DFT results

Bi substituting for Ge in Mg2TiGeO6 (R3) (1 in 4) was studied in LDA, where its total spin moment per cell equals 1 μB and its largest single-site spin moment (m_max) equals 0.203 μB.
A neutral S-on-Se antisite defect (next to 2 Pd and 1 Se) in PtPdSe2S2 (P-1) (24 atoms/cell) was studied in rev-vdW-DF2, where its average displacement of first-nearest-neighbor atoms away from the defect site equals -0.039 Å and its maximum host-atom displacement equals 0.062 Å.